* MoAg (R-3m): PET-OMat-S (machine-learned potential) energy of formation 0.53 eV per atom
* HfW2AlC2 (P6_3/mmc): LAK (remark: doubtful: it includes the strain energy of another functional's geometry) energy of formation -0.36 eV per atom
* NaRhAs (P2_13): DFT-PBEsol energy of formation -0.21 eV per atom
* MgCd4Se2Te3 (R3m): DFT-PBEsol energy of formation -0.52 eV per atom
* La2Pd2Au3 (C2/m): vdW-DF2 (remark: doubtful: it includes the strain energy of another functional's geometry) energy of formation -0.77 eV per atom
* SbAlF6 (R-3): vdW-DF3-opt1 energy of formation -3.04 eV per atom
* Fe6NO (R-3): r2SCAN+rVV10 (remark: doubtful: it includes the strain energy of another functional's geometry) energy of formation -0.20 eV per atom
* TiWCo4Ag2 (P-4m2): TM (remark: doubtful: it includes the strain energy of another functional's geometry) energy of formation 0.27 eV per atom
* CsYS2 (R-3m): WC (remark: doubtful: it includes the strain energy of another functional's geometry) energy of formation -2.08 eV per atom
* NaGeBiTe3 (P3m1): SCAN (remark: doubtful: it includes the strain energy of another functional's geometry) energy of formation -0.36 eV per atom
* VCu8 (I4/mmm): DFT-r2SCAN (remark: not the ground state) energy of formation 0.08 eV per atom
* W2MoAl7Co (Cm): DFT-PBEsol energy of formation -0.15 eV per atom
* Mg7Cd (P-6m2): DFT-HSE06 energy of formation -0.04 eV per atom
* NbAg4 (C2/m): DFT-HSE06 (remark: doubtful: it includes the strain energy of another functional's geometry) energy of formation 0.40 eV per atom
* Ir3Si4 (R-3m): vdW-DF-cx (remark: doubtful: it includes the strain energy of another functional's geometry) energy of formation -0.48 eV per atom
* Cd8S5Se2Te (P3m1): rMS-RPBEl (remark: doubtful: it includes the strain energy of another functional's geometry) energy of formation -0.52 eV per atom
* AgNiSn (F-43m): RPA@r2SCAN energy of formation 0.03 eV per atom
* Au2CuGe4 (R-3m): PET-OMat-S (machine-learned potential) energy of formation 0.06 eV per atom
* CdClI (C2/m): rev-vdW-DF2 energy of formation -1.05 eV per atom
* IrCo3Ni2 (Amm2): DFT (LDA) (remark: doubtful: it includes the strain energy of another functional's geometry) energy of formation 0.06 eV per atom
* BiSeBr (P6_3mc): rev-vdW-DF2 energy of formation -0.67 eV per atom
* Zr4NbN4 (I4/m): vdW-DF-cx (remark: doubtful: it includes the strain energy of another functional's geometry) energy of formation -1.92 eV per atom
* TiZrBi (P4/nmm): vdW-DF3-opt2 energy of formation -0.16 eV per atom
* La3Pd2O7 (I4/mmm): DFT-r2SCAN energy of formation -2.36 eV per atom
* Bi2In2Sb2Se9 (C2/m): r2SCAN+D3(BJ) energy of formation -0.46 eV per atom
* MgCd2Sn2Se5 (R-3m): DFT-PBEsol energy of formation -0.61 eV per atom
* Al4BP5 (R3m): DFT-r2SCAN energy of formation -0.52 eV per atom
* Sn2HgS3 (I4/mmm): r2SCAN+rVV10 energy of formation -0.39 eV per atom
* Pb2Sn2MgSe5 (R3m): optB88-vdW (remark: doubtful: it includes the strain energy of another functional's geometry) energy of formation -0.74 eV per atom
* ZnLi2SiTe4 (I-42m): DFT-PBEsol energy of formation -0.46 eV per atom
* NbCu2 (P6/mmm): DFT-r2SCAN energy of formation -0.02 eV per atom
* U3Ru2NiAl3 (P-62m): DFT (LDA) (remark: doubtful: it includes the strain energy of another functional's geometry) energy of formation -0.22 eV per atom